Computed values

At the MACE-MPA-0+D3(BJ) (machine-learned potential) level, CuAgO3 in C2 (1 + 1 superlattice) shows a cell volume per atom of 11.5 Å^3/atom.
At the DFT (PBEsol) level, Pt3Ru2 in R-3m, No. 166 shows a cell volume per atom of 14.4 Å^3/atom.
According to PET-OMat-S (machine-learned potential), Sr2Ni4GaGe in Pmm2 (1 + 1 superlattice) has a cell volume per atom of 19.5 Å^3/atom.
At the r2SCAN meta-GGA level, CoGe4Ir2Pd in Pm, No. 6 shows a cell volume per atom of 15.1 Å^3/atom.
At the DFT (PBEsol) level, ordered Ba0.5Sr0.5AuSi in P-6m2, No. 187 (1/1 superlattice) shows a cell volume per atom of 25.1 Å^3/atom.
According to PET-OMat-S (machine-learned potential), AlPdY2 in Amm2, No. 38 has a cell volume per atom of 23.8 Å^3/atom.
According to rev-vdW-DF2, O2PbSn in P21/m, No. 11 (4/4 superlattice) has a cell volume per atom of 19.2 Å^3/atom.
According to r2SCAN meta-GGA, ZrTiTaVN2 in Pmm2 (1 + 1 superlattice) has a cell volume per atom of 12.8 Å^3/atom.